Calculated properties

[GGA-PBEsol] Sr3As2 (P-3m1): crystal density = 4.322 g/cc, nearest-neighbor distance averaged over all atoms = 3.135 Å, a-axis length = 5.212 Å, lattice parameter c = 6.741 Å, mean first-shell distance ⟨R⟩ for the Sr site = 3.348 Å
[r²SCAN] Zr2AuGa (Pmm2): crystal density = 9.695 g/cc, nearest-neighbor distance averaged over all atoms = 2.894 Å, a-axis length = 3.085 Å, b-axis length = 4.909 Å, lattice parameter c = 5.079 Å, mean Ga-site bond distance (CN = 12) = 3.004 Å